First-principles data

| compound | symmetry | case | method | remark | density of states within about 0.2 eV of the Fermi level [states/eV per atom] |
|---|---|---|---|---|---|
| Cu2Al3(10-10) | P-3m1, #164 | film thickness 3.6 Å | LDA | doubtful: the k-mesh, or the interpolation on it, may be too coarse | 0.540 |